Computed values

Formula, Symmetry, Case, Theory, Remark, Result
bare NiO(100) surface, -, "reaction Ni* + Hacnac(g) → Ni(acnac)* + H* (on O) (acnac = 4-iminopent-2-en-2-olate) at a top Ni atom (originally bonded to 5 O), cell area 1.38 nm²", r²SCAN+rVV10, not checked against measurements, reaction energy of the ligand's uptake -1.20 eV
bare TiN(100) surface, -, "reaction Ru(EtCp)(dmpd) → Ru(EtCp)* + dmpd* (Ru(EtCp)(dmpd) = (2,4-dimethylpentadienyl)(ethylcyclopentadienyl)ruthenium) at a full inhibitor layer of acetic acid (bound by AcOH → C2H3O2* + ½ H2; 5.6 per nm²), supercell area of 1.78 nm²", optB88-vdW//r²SCAN+rVV10, "not checked against measurements; from a constrained structure, not a true saddle; its electronic state is in doubt", reaction barrier from the adsorbed state 7.11 eV
the gas-phase dissociation Sn(OH)(Me-amd)⁻ (rearranged) → Sn(OH) + Me-amd⁻, -, "Me-amd: N,N'-dimethylacetamidinato", ωB97M-V//ωB97X-D3(BJ), not checked against measurements, ΔE_diss(0 K) 2.01 eV
interstitially incorporated Zr in amorphous Ta2N, -, "relaxed from the largest voids, site-averaged", r2SCAN, a learned potential made the glass, "Bader effective charge of Zr at its stable site, positive for electron loss 1.48 e; volume of the Bader basin of Zr at its resting site 13.1 Å^3; local moment on the Zr atom at its resting site 0.0 Bohr magnetons; relaxed NN distance around Zr 2.22 Å"
an adlayer of CHC on Si-terminated tetragonal WSi2(112), -, 1.24 nm² cell, rev-vdW-DF2, not checked against measurements; the surface itself rearranges, "average formation energy per adsorbate at a coverage of 0.8 nm⁻², relative to gas-phase CH4 and H2 2.38 eV; average formation energy per adsorbate at a coverage of 1.6 nm⁻², relative to gas-phase CH4 and H2 2.43 eV; average formation energy per adsorbate at a coverage of 4.8 nm⁻², relative to gas-phase CH4 and H2 2.92 eV; average formation energy per adsorbate at a coverage of 6.4 nm⁻², relative to gas-phase CH4 and H2 2.97 eV; average formation energy per adsorbate at a coverage of 8.0 nm⁻², relative to gas-phase CH4 and H2 3.11 eV; average formation energy per adsorbate at a coverage of 8.8 nm⁻², relative to gas-phase CH4 and H2 3.21 eV"
gaseous GaH2⁻, -, "singlet, anion of: gallium dihydride", ωB97X-D3(BJ), -, net Hirshfeld charge on the Ga atom -0.45 e; charge on each hydrogen atom by Hirshfeld partitioning -0.28 e
clean Ge(100)-p(2×2) with buckled dimers, -, "surface Ge atom (bonded to 3 Ge, and to Mo of the adsorbate; 0.5 Å below the adsorbate-free surface's top heavy atom; one of 2 alike) beside reacted Mo(CO)6 (split into C5MoO5 (on Ge) and CO (on Ge)), coverage 0.78 × 10¹⁴ cm⁻²", r²SCAN+rVV10, other products may be lower, length of the shortest germanium–germanium bond 2.42 Å; upper end of the Ge–Ge bond-length range 2.48 Å; Ge(surface)-Mo(adsorbate) bond distance 2.84 Å
gas-phase DEA channel Mg(OAc)2 + e⁻ → Mg(OAc) + OAc⁻, -, -, r²SCAN-D4//ωB97X-D3(BJ), not checked against measurements, thermodynamic threshold energy at 0 K 2.30 eV
the gas-phase dissociative electron attachment e⁻ + SOF → SO + F⁻, -, -, B2GP-PLYP-D3(BJ)//ωB97X-D3(BJ), not checked against measurements, thermodynamic threshold energy at 0 K 0.18 eV
gas-phase reaction SiMe3Cl + HF → SiMe2FCl + CH4, -, -, ωB97M-V//PBE0-D3(BJ), -, reaction enthalpy ΔHr at T = 298 K -144.9 kJ mol⁻¹; Gibbs energy change on reaction at 298 K and 1 bar -146 kJ mol⁻¹; Gibbs energy change on reaction at 500 K and 1 bar -147 kJ mol⁻¹; Gibbs energy change on reaction at 700 K and 1 bar -146 kJ mol⁻¹
monoclinic (P21/c) HfO2, -, "clamped to the polar phase's (111) plane at -1% biaxial strain, in its own lowest orientation", LDA, not checked against measurements; the monoclinic phase is strongly distorted, shortest edge length of the pseudo-cubic unit cell 4.995 Å; middle pseudocubic lattice parameter 5.110 Å; long-axis lattice parameter of the pseudocubic cell 5.312 Å
a 5-layer stack of BN in Ab Ca Ac Ba Ab stacking, -, "sites lettered from the bottom, anions in capitals", LDA, not checked against measurements; the LDA lacks long-range dispersion, interlayer adhesion energy per interface 10.16 meV Å⁻²
the reaction CH2NH* → CH2* + NH* on Ni-terminated δ-Ni2Si(100) (axes b < a < c), -, -, r²SCAN+rVV10//rev-vdW-DF2, the same calculation in rev-vdW-DF2 missed its lab check, "intrinsic activation energy of the surface step, from the adsorbed reactant 1.46 eV; Ea,app (from the gas-phase reactant) -0.35 eV"
gaseous Ni(OH)⁻, -, "triplet, anion of: hydroxonickel", ωB97M-V//ωB97X-D3(BJ), "the singlet is spin-contaminated, so the true gap is probably about twice this; a ground state's spin is unsure", singlet–triplet electronic energy gap (ES − ET) 0.19 eV
Rh(111) with 6.0 Cl/nm² on the terrace, -, "etch step *RhCl2 + *Cl → RhCl3(g) (the Rh is an adatom, and takes Cl from the terrace), cell area 0.99 nm²", r²SCAN+rVV10, its electronic state is in doubt; r2SCAN+rVV10's magnetism here may be an artefact, Bader charge of the reacting Cl atom at the transition state -0.43 e
the intermediate in the aqueous oxidation of the Si-Ge bond of SiH(OH)2-GeH3 (a cluster model of SiGe) by HO2⁻, -, "3 further explicit waters, etchant at 1 mol/L, multistep oxidation; at this point: adduct", ωB97M-V/SMD//B3LYP-D4, -, Si-Ge Wiberg bond order (bond to the leaving group) 0.79; q_IAO(central Si) 1.31 e; partial charge on the leaving germanium from intrinsic atomic orbital analysis 0.08 e
amorphous In-Ga-Zn oxide (In:Ga:Zn = 1:1:2), -, "O atom (neighbours Ga at 1.90 Å (which has 4 O), Ga at 1.90 Å (4 O), Ga at 2.04 Å (4 O); 2.67 Å from the defect) at an O vacancy holding one H (charge -1; as H on metal; the missing O was bonded to 2 Ga and 1 Zn; nearest metals In at 1.8 Å, Zn at 2.1 Å, Ga at 2.7 Å, In at 3.0 Å and Ga at 3.1 Å)", HSE06 ΔSCF on r²SCAN geometries, "not checked against measurements; a learned potential made the glass; it may ionize in a larger cell; metals trap two of the electrons, and in HSE06 such forms are almost never as stable as charge +1; without the cell's charged background, about 0.2 eV higher per unit of positive charge", "EB(O 1s) − ⟨EB(O 1s, defect-free film)⟩ 0.41 eV"
the gas-phase dissociative ionization e⁻ + MoOCl(NEt2) → MoCl(NEt2) + O⁺ + 2 e⁻, -, -, B2GP-PLYP-D3(BJ)//ωB97X-D3(BJ), not checked against measurements; a ground state's spin is unsure, thermodynamic threshold energy at 0 K 20.40 eV
CsCl-type AuY, -, crystal structure from r2SCAN, r²SCAN + SOC, -, ρ₀λ product (constant mean free path approximation) 13.3 ×10⁻¹⁶ Ω m²
InAs (indium(III) arsenide), F-43m, "interstitial He at the (110) antiphase boundary, after shear displacement parallel to the boundary plane, starting from the ideal structure, defect charge q = 0", HSE06 on r²SCAN geometries, not checked against measurements, minimum segregation energy over the fault sites (E_seg < 0 when bound) -0.011 eV; segregation energy at the lowest-energy site near the fault (negative = bound) -0.037 eV
CH3-terminated amorphous SiO2 (4.1 Si-CH3 nm⁻²), -, "Cl atom (bonded to Ta; Cl-Ta 2.31 Å; one of 4 alike) of intact adsorbed TaCl5, coverage 0.69 × 10¹⁴ cm⁻²", r²SCAN on r²SCAN+rVV10 geometries, "one small patch, and a learned potential made the glass", "Bader charge on Cl in the ground state -0.52 e; final-state Bader charge of Cl, including the core-hole charge 0.09 e; adsorbate Bader electron gain in the core-hole state (overstates charge transfer) 0.08; difference between the highest and lowest initial-state Cl 2p3/2 shifts of like atoms 0.05 eV"
hydrogenated amorphous silicon nitride (SiN:H) with 20% H (modelled as Si44N62H26), -, "one He atom, at one cell's bottleneck, in a ring of 9 Si and 9 N atoms, centred 1.5 Å from the nearest atom of the undisturbed glass, closest contact He to H 1.73 Å", r²SCAN on r²SCAN+rVV10 geometries, not checked against measurements; the glass is a bond-switching model, "activation energy of permeability (peak of the lowest-barrier path across the glass, gas-phase reference) 0.51 eV; diffusion activation energy ED (maximum along the most favourable pathway through the glass, measured from the most stable site) 0.44 eV"
product complex for the gas-phase abstraction reaction MoO2Br2 + SiCl3 → MoO2Br + SiBrCl3, -, spin doublet, ωB97X-D3(BJ), -, entropy relative to the separated reactants at 298 K and 1 bar -156.7 J/(mol K); sum of Hirshfeld charges on the atoms of the first reactant -0.25 e; net spin population on the first reactant fragment 0.98
SiH3SiH2 adsorbed on Si-terminated C54-TiSi2(111), -, -, rev-vdW-DF2, -, nearest-neighbor distance from adsorbate Si to surface Si 2.31 Å; closest Si(ads)–Ti(surf) contact 2.87 Å; closest H(ads)–Ti(surf) contact 1.97 Å; maximum Si-H bond length within the adsorbate 1.58 Å; silicon–silicon bond length in the adsorbate 2.35 Å